MS1 predicts that Hf2PdAl3 (R-3m) (remark: doubtful: it includes the strain energy of another functional's geometry) has a formation energy of -0.67 eV/atom.
rVV10 gives Mg2Al2Se5 (P-3m1) a formation energy of -1.02 eV/atom.
RPA@PBEsol predicts that Ti4CuHg3 (I4/mmm) (remark: doubtful: it includes the strain energy of another functional's geometry) has a formation energy of -0.07 eV/atom.
r²SCAN gives ZnHg4Se2Te3 (I-4m2) a formation energy of -0.28 eV/atom.